First-principles data

We ran HSE06@PBE on In4TeSe2S (No. 156) and found that its theoretical band gap is 0.7 eV.
When Hg2HfZrSi2 (No. 164) is calculated with PBE, the theoretical band gap is 0.0 eV.
We ran LAK on CoNiSi4 (No. 123) and found that its theoretical band gap is 0.0 eV.
We ran HSE06 on CdHgSeTe (No. 25) (shear strain of +1.8% between the [001] and [010] directions) (remark: doubtful: the step to a band edge, which was taken from another method's bands, may not hold here) and found that its theoretical band gap is 0.2 eV.